## hexagonal TaB2, dilute limit of Y doping
r2SCAN results
heat of solution of Y: -1.52 eV
heat of solution of Y at saturation: 0.06 eV
change of volume by one atom of Y: 6.2 Å³

## HfZr5N5 (C2/m, No. 12), dilute limit of Y doping
r2SCAN results
heat of solution of Y: -0.23 eV
heat of solution of Y at saturation: 0.09 eV
change of volume by one atom of Y: 5.5 Å³